Simulation summary

According to r2SCAN+D4, GaPH3Cl in Cm has a formation energy of -0.38 eV per atom.
According to DFT (r2SCAN), Mg2Zn3Al in P6_3/mmc has a magnetic moment of 0.00 μB per atom.
According to r2SCAN+D4, AgIF2 in R-3m has a volume of 21.3 Å³ per atom.
At the DFT (r2SCAN) level, quartz (SiO2) in P3_221 shows a formation energy of -3.06 eV per atom. Experimentally, SiO2 (P3221) has a formation enthalpy of -910.94 kJ/mol, or -3.1471 eV/atom (alpha, 298 K).
According to hybrid DFT (HSE06), CaBr2O4 in Fddd has a calculated band gap of 2.93 eV.
According to DFT (r2SCAN), Rb2PtCl4 in P4/mmm has a magnetic moment of 0.00 μB per atom.
According to hybrid DFT (HSE06), LiZr3O5N in P3m1 has a calculated least direct gap of 4.30 eV, a density of 5.47 g/cm³ and an energy above competing phases of 170 meV/atom.
According to r2SCAN+rVV10, Cs2TeS3 in P2_1/c has a formation energy of -0.90 eV per atom.